HSE06 ΔSCF on r2SCAN+rVV10 geometries gives a surface O atom (bonded to Si; accepting 2 H bonds from O; 0.2 Å below the adsorbate-free surface's top heavy atom) beside reacted Al(NMe2)3 (turned into C6H20AlN3 (with H2 from the slab, on O)) on α-quartz SiO2(0001) with 9.7 geminal silanols per nm² (coverage 0.70 per nm²) (remark: its lab check passed, but had no case like this; other products may be lower) an O 1s core ionization energy (relative to the vacuum level of the surface with no adsorbate, calibrated using one experimental peak) of 535.91 eV and a ΔBE(O 1s) vs. the substrate peak of -2.07 eV.

HSE06 ΔSCF on r2SCAN+rVV10 geometries predicts that a surface O atom (bonded to H, and to C of the adsorbate; 2.2 Å above the adsorbate-free surface's top heavy atom) beside reacted COS (turned into CHO2S (with OH from the slab, on Hf)) on OH-terminated m-HfO2(-111) (terminal OH: 2.3 nm⁻², bridging OH: 2.3 nm⁻²) (coverage = 0.76/nm2) (remark: its lab check passed, but had no case like this; other products may be lower) has an O 1s core ionization energy (relative to the vacuum level of the surface with no adsorbate, calibrated using one experimental peak) of 539.39 eV and a ΔBE(O 1s) vs. the substrate peak of 4.19 eV.

r2SCAN ΔSCF on r2SCAN+rVV10 geometries predicts that a surface O atom (bonded to 2 Al, and to Sb of the adsorbate; accepting an H bond from O; level with the adsorbate-free surface's top heavy atom) beside the adsorbed product of the step O-H* + SbCl3 → O-SbCl2* + HCl on (0001)-oriented α-Al2O3 with its surface hydroxylated to 15.3 bridging OH per nm² (coverage = 0.73/nm2) (remark: its lab check passed, but had no case like this; the product may have lower forms; less sure, as electrons probably drifted into a level that the hole pulls down) has an O 1s core ionization energy (relative to the vacuum level of the surface with no adsorbate, calibrated using one experimental peak) of 534.54 eV, a ΔBE(O 1s) vs. the substrate peak of 0.30 eV and a final-state term of ΔE_B(O 1s) relative to the substrate peak of -0.23 eV.